Compound & Case & Theory & Remark & Result \\
\hline
H-covered In0.5Ga0.5P(001)-2×2 & band of the rock of PH2 bonded to P (one mode per cell) at the reacting site after the step PH3(g) + H* → PH2* + H2(g) (at a surface P atom; with one H on each dimer), 1.3 nm² cell & DFT-PBEsol & not checked against measurements; the product may have lower forms; rough, from few k-points & infrared intensity (per cell, summed over both in-plane directions) 52 km/mol \\
NaCl-type GaN with Hf on 18.8% of cation sites, compensated by 6.25% cation-site vacancies & stress-free, one quasi-random Ga36Hf9N48 cell & DFT (r2SCAN) & not checked against measurements & lattice constant a 4.322 Å \\